{"compound": "MgNi₂Si₂", "system": "(100) slab, thickness t ≈ 11 Å (ordered-cell indices), Sc substitution at the outermost Mg sites", "method": "GGA-PBEsol", "computed band gap [eV]": 0.00}
{"compound": "Ti₈Ge₄AlSnPb₂", "space_group": "C2/m", "method": "r²SCAN", "volume [Å³ per atom]": 19.3}